According to HSE06 hybrid DFT, a (01-12)-oriented Sr3MgPtO6 surface (R-3c) (top layer half a layer of SrMg, then O, from the bulk band edges) has an ionization energy of 3.3 eV.